When the second transition state in the aqueous cleavage of the Si-N bond of SiCl(OH)2-NHSiH3 (a cluster model of nitride with leftover Cl) by HF2⁻ with NH4⁺ (3 further explicit waters, etchant at 1 mol/L, its parts already together, associative path; at this point: 2 H transfers) is calculated with ωB97M-V/SMD//B3LYP-D4, the WBI of the Si–N bond to the leaving group is 0.62, the central Si atomic charge (IAO) is 1.78 e and the charge of the departing N atom in the intrinsic atomic orbital basis is -1.07 e.
When Be_Si at the perfect screw dislocation in Si [No. 227] (Burgers vector 1/2⟨110⟩, line along ⟨110⟩, core structure: glide set, reconstructed with a double period, one defect per 15.4 Å of line) is calculated with r2SCAN, the nearest-neighbor distance of Be at the dislocation core, charge state -1 is 2.23 Å, the Löwdin charge on Be at the dislocation core in charge state -1 is 1.34 e, the Hirshfeld magnetic moment of Be at the dislocation core in charge state -1 is 0.11 μB, the distance of the lowest-energy site from the dislocation core centre, charge state -1 is 3.8 Å and the ΔV/V (Voronoi) of its most favorable site in the clean core (q = -1) is 1.9 %.
When an O atom (bonded to 3 In and 1 Zn at 2.10 to 2.22 Å) in amorphous In-Ga-Zn oxide (In:Ga:Zn = 2:1:2) (defect-free, quenched sample 5) is calculated with r2SCAN (remark: such values missed their lab check; a learned potential made the glass), the ¹⁷O NMR quadrupolar coupling parameter C_Q is -2.58 MHz and the EFG asymmetry parameter η is 0.06.
When the band of the rock of CH3 bonded to Si (mixed with the wag of SiH2 bonded to C and Si; 2 modes per cell) at the reacting site after the step SiH3CH3(g) → SiH2CH3* + H* (at the two atoms of one dimer (bare Si and bare Si)) on clean Si₀.₂₅Ge₀.₇₅(001)-2×1 (2.5 nm² cell) is calculated with rev-vdW-DF2 (remark: the product may have lower forms), the harmonic band position averaged over modes with intensities as weights is 837 1/cm.
When the protolysis MoOF₄ + (CH₃)₂NNH₂ → MoO(CH₃N(CH₃)NH)F₃ + HF (gas phase) is calculated with PW6B95-D3(BJ)//ωB97X-D3(BJ) (remark: the same calculation in ωB97M-V missed its lab check on transition metals' reaction enthalpies), the molar reaction enthalpy Δ_rH at T = 298 K is -35.1 kJ/mol.
We ran rev-vdW-DF2 on SiF₂I* → SiFI* + F* on Si/Ti-terminated Ti₅Si₃(0001) (remark: not checked against measurements; the program warned about an electronic state) and found that its reaction energy E_rxn, non-interacting separate adsorbates is -1.11 eV.
We ran ωB97X-D3(BJ) on the gas-phase formation of Ni(CH₂CHCH₂)Br and CH₃CHCH₂ from Ni(CH₂CHCH₂)₂ and HBr by protonolysis and found that its reaction entropy ΔS_r (298 K, 1 bar) is 59.5 J/(mol K) and its ZPE correction to ΔH_rxn is 10.2 kJ/mol.
When a free-standing (001) film of 6 cation layers cut from monoclinic (P21/c) Hf0.5Zr0.5O2 (Hf and Zr in alternate planes, 2×1 cell, bare, doped with 1 Mg for Hf and 1 O vacancy per 53 Å² cell, dopants in the outermost cation layer at the face with the lower vacuum level before doping) is calculated with PBEsol on r2SCAN+rVV10 geometries (remark: not checked against measurements), the Mg dopant solution energy vs. rock-salt MgO taken in and monoclinic HfO₂ expelled is -0.166 eV per Mg and the doping-induced shift in the vacuum-level offset (high-E_vac side minus low-E_vac side, as assigned before doping) is 0.58 eV.